[DFT (r2SCAN)] InGaZnO4 in the amorphous phase, O atom (bonded to 3 In and 1 Zn; 3.55 Å from the defect) at interstitial H (charge -1; as H on metal; nearest metals In at 1.8 Å, In at 1.9 Å, Ga at 3.1 Å, Ga at 3.2 Å and Zn at 3.4 Å) (remark: not checked against measurements; a learned potential made the glass; usually not the lowest form at this charge; includes a lasting rearrangement of the glass; without the cell's charged background, about 0.2 eV higher per unit of positive charge; with the core hole its sign may differ): initial-state O 1s binding-energy shift (relative to its element's mean in the defect-free film) = -0.34 eV, initial-state O 1s binding-energy shift (relative to the same atom without the defect) = -0.04 eV
[DFT (r2SCAN)] non-crystalline In-Zn oxide of metal composition In:Zn = 1:2, O atom (bonded to 1 In and 2 Zn; 2.59 Å from the defect) at interstitial H (charge -1; as H on metal; nearest metals Zn at 1.7 Å, Zn at 1.8 Å, In at 2.1 Å, Zn at 3.1 Å and Zn at 3.7 Å) (remark: not checked against measurements; a learned potential made the glass; usually not the lowest form at this charge; without the cell's charged background, about 0.2 eV higher per unit of positive charge; with the core hole its sign may differ): initial-state O 1s binding-energy shift (relative to its element's mean in the defect-free film) = -0.21 eV, initial-state O 1s binding-energy shift (relative to the same atom without the defect) = -0.41 eV
[DFT (r2SCAN)] In-Ga-Zn oxide (amorphous, 4:2:3 metal atomic ratio), O atom (bonded to 2 In and 1 Ga; 2.48 Å from the defect) at interstitial H (charge -1; as H on metal; nearest metals In at 1.8 Å, In at 2.1 Å, Zn at 2.5 Å, Ga at 2.5 Å and Zn at 3.2 Å) (remark: not checked against measurements; a learned potential made the glass; usually not the lowest form at this charge; without the cell's charged background, about 0.2 eV higher per unit of positive charge; with the core hole its sign may differ): initial-state O 1s binding-energy shift (relative to its element's mean in the defect-free film) = -0.24 eV, initial-state O 1s binding-energy shift (relative to the same atom without the defect) = -0.15 eV
[DFT (r2SCAN)] In-Ga-Zn oxide (amorphous, 1:3:6 metal atomic ratio), O atom (bonded to 1 In, 1 Ga and 2 Zn; 3.38 Å from the defect) at interstitial H (charge +1; as a hydroxyl; nearest metals Ga at 2.4 Å, In at 2.6 Å, In at 2.6 Å, Zn at 2.7 Å and Zn at 2.9 Å) (remark: not checked against measurements; a learned potential made the glass; without the cell's charged background, about 0.2 eV higher per unit of positive charge; with the core hole its sign may differ): initial-state O 1s binding-energy shift (relative to its element's mean in the defect-free film) = 0.13 eV, initial-state O 1s binding-energy shift (relative to the same atom without the defect) = 0.13 eV
[DFT (r2SCAN)] Ga2O3 in the amorphous phase, O atom (bonded to 3 Ga; 2.55 Å from the defect) at an O vacancy (charge 0; the missing O was bonded to 3 Ga; nearest metals Ga at 1.1 Å, Ga at 1.7 Å, Ga at 2.6 Å, Ga at 3.1 Å and Ga at 3.5 Å) (remark: not checked against measurements; a learned potential made the glass; with the core hole its sign may differ): initial-state O 1s binding-energy shift (relative to its element's mean in the defect-free film) = 0.23 eV, initial-state O 1s binding-energy shift (relative to the same atom without the defect) = 0.36 eV
[DFT (r2SCAN)] In-Ga-Zn oxide (amorphous, 2:1:1 metal atomic ratio), O atom (bonded to 3 In; 3.59 Å from the defect) at an O vacancy (charge 0; the missing O was bonded to 3 In and 1 Zn; nearest metals Zn at 1.8 Å, In at 1.9 Å, In at 2.1 Å, In at 2.2 Å and In at 3.6 Å) (remark: not checked against measurements; a learned potential made the glass; includes a lasting rearrangement of the glass; with the core hole its sign may differ): initial-state O 1s binding-energy shift (relative to its element's mean in the defect-free film) = -0.48 eV, initial-state O 1s binding-energy shift (relative to the same atom without the defect) = -0.15 eV
[DFT (r2SCAN)] non-crystalline In-Ga oxide of metal composition In:Ga = 1:2, O atom (bonded to 3 Ga; 3.72 Å from the defect) at an O vacancy holding two H (charge 0; as two H on metals; the missing O was bonded to 1 In and 2 Ga; nearest metals Ga at 1.9 Å, In at 2.4 Å, In at 3.1 Å, Ga at 3.3 Å and Ga at 3.4 Å) (remark: not checked against measurements; a learned potential made the glass; includes a lasting rearrangement of the glass; with the core hole its sign may differ): initial-state O 1s binding-energy shift (relative to its element's mean in the defect-free film) = -0.30 eV, initial-state O 1s binding-energy shift (relative to the same atom without the defect) = -0.14 eV
[DFT (r2SCAN)] In-Ga-Zn oxide (amorphous, 4:1:1 metal atomic ratio), O atom (bonded to 3 In; 1.87 Å from the defect) at interstitial H (charge -1; as a hydroxyl; nearest metals Ga at 2.3 Å, In at 2.4 Å, In at 2.6 Å, Zn at 2.7 Å and In at 2.7 Å) (remark: not checked against measurements; a learned potential made the glass; metals trap two of the electrons, and in HSE06 such forms are almost never as stable as charge +1; without the cell's charged background, about 0.2 eV higher per unit of positive charge; with the core hole its sign may differ): initial-state O 1s binding-energy shift (relative to its element's mean in the defect-free film) = -0.07 eV, initial-state O 1s binding-energy shift (relative to the same atom without the defect) = 0.05 eV
[DFT (r2SCAN)] In-Ga-Zn oxide (amorphous, 5:1:6 metal atomic ratio), O atom (bonded to 4 In; 3.92 Å from the defect) at an O vacancy holding one H (charge -1; as H on metal; the missing O was bonded to 2 In and 2 Zn; nearest metals Zn at 1.9 Å, In at 2.1 Å, In at 2.1 Å, Zn at 2.5 Å and In at 3.2 Å) (remark: not checked against measurements; a learned potential made the glass; it may ionize in a larger cell; metals trap two of the electrons, and in HSE06 such forms are almost never as stable as charge +1; without the cell's charged background, about 0.2 eV higher per unit of positive charge; with the core hole its sign may differ): initial-state O 1s binding-energy shift (relative to its element's mean in the defect-free film) = 0.62 eV, initial-state O 1s binding-energy shift (relative to the same atom without the defect) = 0.20 eV
[DFT (r2SCAN)] amorphous In-Ga-Zn oxide (In:Ga:Zn = 3:2:1), O atom (bonded to 3 In and 1 Zn; 3.61 Å from the defect) at interstitial H (charge -1; as a hydroxyl; nearest metals In at 2.6 Å, In at 2.7 Å, In at 2.9 Å, In at 2.9 Å and Ga at 3.2 Å) (remark: not checked against measurements; a learned potential made the glass; it may ionize in a larger cell; metals trap two of the electrons, and in HSE06 such forms are almost never as stable as charge +1; without the cell's charged background, about 0.2 eV higher per unit of positive charge; with the core hole its sign may differ): initial-state O 1s binding-energy shift (relative to its element's mean in the defect-free film) = -0.09 eV, initial-state O 1s binding-energy shift (relative to the same atom without the defect) = -0.01 eV
[DFT (r2SCAN)] amorphous In-Ga-Zn oxide (In:Ga:Zn = 3:1:2), O atom (bonded to 2 Ga and 1 Zn; 2.70 Å from the defect) at an O vacancy (charge 0; the missing O was bonded to 1 In, 1 Ga and 2 Zn; nearest metals Ga at 1.7 Å, In at 1.9 Å, Zn at 2.4 Å, Zn at 2.9 Å and Zn at 2.9 Å) (remark: not checked against measurements; a learned potential made the glass; includes a lasting rearrangement of the glass; with the core hole its sign may differ): initial-state O 1s binding-energy shift (relative to its element's mean in the defect-free film) = 0.38 eV, initial-state O 1s binding-energy shift (relative to the same atom without the defect) = 0.34 eV
[DFT (r2SCAN)] non-crystalline In-Zn oxide of metal composition In:Zn = 2:1, O atom (bonded to 1 In and 3 Zn; 3.61 Å from the defect) at an O vacancy holding two H (charge +2; as one H on metal and a hydroxyl; the missing O was bonded to 2 In and 2 Zn; nearest metals In at 2.0 Å, Zn at 2.1 Å, In at 2.7 Å, Zn at 3.3 Å and Zn at 3.4 Å) (remark: not checked against measurements; a learned potential made the glass; without the cell's charged background, about 0.2 eV higher per unit of positive charge; with the core hole its sign may differ): initial-state O 1s binding-energy shift (relative to its element's mean in the defect-free film) = 0.07 eV, initial-state O 1s binding-energy shift (relative to the same atom without the defect) = 0.00 eV
[DFT (r2SCAN)] amorphous In-Ga-Zn oxide (In:Ga:Zn = 2:3:1), O atom (bonded to 2 Ga and 1 Zn; 2.83 Å from the defect) at interstitial H (charge -1; as H on metal; nearest metals Ga at 1.6 Å, Zn at 1.7 Å, Ga at 2.5 Å, Ga at 3.0 Å and In at 3.0 Å) (remark: not checked against measurements; a learned potential made the glass; usually not the lowest form at this charge; includes a lasting rearrangement of the glass; without the cell's charged background, about 0.2 eV higher per unit of positive charge; with the core hole its sign may differ): initial-state O 1s binding-energy shift (relative to its element's mean in the defect-free film) = -0.61 eV, initial-state O 1s binding-energy shift (relative to the same atom without the defect) = -0.05 eV
[DFT (r2SCAN)] non-crystalline In-Ga oxide of metal composition In:Ga = 3:1, O atom (neighbours Ga at 1.89 Å (which has 4 O), In at 2.12 Å (5 O), In at 2.35 Å (7 O), In at 2.48 Å (6 O); 2.51 Å from the defect) at interstitial H (charge -1; as H on metal; nearest metals In at 1.8 Å, In at 1.9 Å, Ga at 2.8 Å, Ga at 3.2 Å and In at 3.5 Å) (remark: not checked against measurements; a learned potential made the glass; usually not the lowest form at this charge; without the cell's charged background, about 0.2 eV higher per unit of positive charge; with the core hole its sign may differ): initial-state O 1s binding-energy shift (relative to its element's mean in the defect-free film) = -0.02 eV, initial-state O 1s binding-energy shift (relative to the same atom without the defect) = -0.50 eV
[DFT (r2SCAN)] amorphous In-Ga oxide (In:Ga = 1:1), O atom (bonded to 2 In and 1 Ga; 3.20 Å from the defect) at an O vacancy (charge 0; the missing O was bonded to 1 In and 3 Ga; nearest metals In at 1.5 Å, Ga at 1.6 Å, Ga at 2.7 Å, Ga at 2.7 Å and Ga at 3.1 Å) (remark: not checked against measurements; a learned potential made the glass; includes a lasting rearrangement of the glass; with the core hole its sign may differ): initial-state O 1s binding-energy shift (relative to its element's mean in the defect-free film) = 0.30 eV, initial-state O 1s binding-energy shift (relative to the same atom without the defect) = 0.15 eV
[DFT (r2SCAN)] In-Ga-Zn oxide (amorphous, 2:1:2 metal atomic ratio), O atom (bonded to 2 In and 1 Ga; 3.06 Å from the defect) at an O vacancy holding two H (charge +2; as one H on metal and a hydroxyl; the missing O was bonded to 3 In and 1 Ga; nearest metals Ga at 1.8 Å, In at 2.3 Å, In at 2.5 Å, In at 2.5 Å and Ga at 3.6 Å) (remark: not checked against measurements; a learned potential made the glass; without the cell's charged background, about 0.2 eV higher per unit of positive charge; with the core hole its sign may differ): initial-state O 1s binding-energy shift (relative to its element's mean in the defect-free film) = -0.21 eV, initial-state O 1s binding-energy shift (relative to the same atom without the defect) = 0.30 eV
[DFT (r2SCAN)] non-crystalline In-Zn oxide of metal composition In:Zn = 1:3, O atom (bonded to 4 Zn; 3.63 Å from the defect) at an O vacancy (charge +2; the missing O was bonded to 1 In and 3 Zn; nearest metals Zn at 1.9 Å, In at 2.6 Å, Zn at 2.7 Å, Zn at 2.7 Å and Zn at 3.1 Å) (remark: not checked against measurements; a learned potential made the glass; without the cell's charged background, about 0.2 eV higher per unit of positive charge; with the core hole its sign may differ): initial-state O 1s binding-energy shift (relative to its element's mean in the defect-free film) = -0.41 eV, initial-state O 1s binding-energy shift (relative to the same atom without the defect) = 0.13 eV